Computed values

Holes in Be2GeSiN4 (I-4) was studied in r2SCAN + spin-orbit coupling, where its Seebeck coefficient S at room temperature and doping concentration 1e+18 cm⁻³ equals 629 μV K⁻¹, its Seebeck coefficient S at room temperature and doping concentration 1e+19 cm⁻³ equals 432 μV K⁻¹, its Seebeck coefficient S at room temperature and doping concentration 1e+20 cm⁻³ equals 244 μV K⁻¹ and its Seebeck coefficient S at room temperature and doping concentration 1e+21 cm⁻³ equals 104 μV K⁻¹.
Within r2SCAN + spin-orbit coupling, Ca₃InAs₂N (Immm) (remark: The undoped crystal's own electrons and holes change the coefficient by 10 μV/K or more up to 10¹⁹ per cm³ at 300 K, up to 10²⁰ at 600 K and up to 10²⁰ at 900 K, and the second set's often at heavier doping and lower temperature too. Those values, of which some even have their sign reversed, hang on the gap, and on giving electrons and holes the same relaxation time. r2SCAN usually makes a gap too narrow. HSE06 gives these bands a gap of 0.02 eV) is found to have an undoped Seebeck coefficient at room temperature of -80 μV K⁻¹, an undoped Seebeck coefficient at 600 K of -95 μV K⁻¹ and an undoped Seebeck coefficient at 900 K of -97 μV K⁻¹.